Calculated properties

With r2SCAN meta-GGA, we obtain for skutterudite LaRu₄As₁₂ (310) a surface energy of 1.31 J/m2.
With r2SCAN meta-GGA, we obtain for La₃Ga (311) in Pm3̄m a surface energy of 0.85 J/m2.
With r2SCAN meta-GGA, we obtain for ordered Mg₀.₇₅Cd₀.₂₅Se (110) in Pmn2₁ a surface energy of 0.46 J/m2.
Calculations on Sr₂Ga₂O₅ (101) in Pbca with r²SCAN+rVV10 yield a surface energy of 1.30 J/m2.
Calculations on the (11-1) surface of ZrSn2F8 in P-1 with r²SCAN+rVV10 yield a surface energy of 0.26 J/m2.
With r2SCAN meta-GGA, we obtain for cubic perovskite BaMoO₃ (210) in Pm3̄m a surface energy of 1.47 J/m2.
Calculations on the (110) surface of Sc5Si4 in P41212 with r2SCAN meta-GGA yield a surface energy of 1.43 J/m2.
Calculations on Cs₃Ca₂Br₇ (100) in I4/mmm with r2SCAN meta-GGA yield a surface energy of 0.18 J/m2.
With r2SCAN meta-GGA, we obtain for Ca₃Pd₂Ga₉ (001) in Immm a surface energy of 1.02 J/m2.
With r²SCAN+rVV10, we obtain for the (100) surface of KAgSn3 in I4mm a surface energy of 0.54 J/m2.
With r2SCAN meta-GGA, we obtain for ordered Mg₀.₂Hg₀.₄Cd₀.₄Te (100) in I4̄m2 a surface energy of 0.24 J/m2.
With r2SCAN meta-GGA, we obtain for RbTl₃(IO₃)₆ (101̄) in P1̄ (remark: may be polar) a surface energy of 0.33 J/m2.
With r2SCAN meta-GGA, we obtain for WSi₁₅N₃₂ (32̄1̄2) in R3̄ (remark: may be polar) a surface energy of 2.62 J/m2.
With r²SCAN+rVV10, we obtain for the (111) surface of SnGeTe2 in Pm a surface energy of 0.37 J/m2.
Calculations on LaInS₃ (112) in Pnma with r2SCAN meta-GGA yield a surface energy of 0.59 J/m2.
With r2SCAN meta-GGA, we obtain for ScHf₆N (114̄) in C2/c a surface energy of 1.97 J/m2.
Calculations on NaCl-type YC (100) with r2SCAN meta-GGA yield a surface energy of 1.16 J/m2.
With r2SCAN meta-GGA, we obtain for the (0001) surface of ilmenite-type ZnSnO3 in R-3 a surface energy of 0.55 J/m2.
Calculations on the (104) surface of SrIr2Ge2 in I4/mmm with GGA-PBEsol yield a surface energy of 1.29 J/m2.
Calculations on ordered Mg₀.₄Cd₀.₆Se (001) in I4̄m2 with r²SCAN+rVV10 yield a surface energy of 0.61 J/m2.
With r²SCAN+rVV10, we obtain for the (11-23) surface of ZnS in P63mc (remark: perhaps lowered by a distortion) a surface energy of 0.87 J/m2.
With r²SCAN+U+rVV10, we obtain for the (21-30) surface of AgAlO2 in P63/mmc a surface energy of 1.54 J/m2.
With r²SCAN+rVV10, we obtain for Bi₃TeS₆ (102̄) in P2₁/m a surface energy of 0.27 J/m2.
With r2SCAN meta-GGA, we obtain for ScSnO (102) in P4/nmm a surface energy of 0.70 J/m2.
With r2SCAN meta-GGA, we obtain for YAgBi₂ (111) in P4/nmm a surface energy of 0.60 J/m2.
Calculations on Er₂Ti₂O₇ (100) in Fd3̄m with r2SCAN meta-GGA yield a surface energy of 1.74 J/m2.
Calculations on Mn₆AlSi (312̄) in C2/m with r2SCAN meta-GGA yield a surface energy of 1.67 J/m2.
With r2SCAN meta-GGA, we obtain for the (21-31) surface of NbFeB in P-62m a surface energy of 3.32 J/m2.
With r2SCAN meta-GGA, we obtain for the (001) surface of BaSnP in P4/nmm a surface energy of 0.33 J/m2.
With r2SCAN meta-GGA, we obtain for TlZrTe₂ (101̄2) in P3̄m1 a surface energy of 0.29 J/m2.
With r²SCAN+rVV10, we obtain for Zr₃BeP₂ (101) in Pnma a surface energy of 2.21 J/m2.
With r2SCAN meta-GGA, we obtain for the (113) surface of TiFeCo4Si2 in P4/mmm a surface energy of 2.61 J/m2.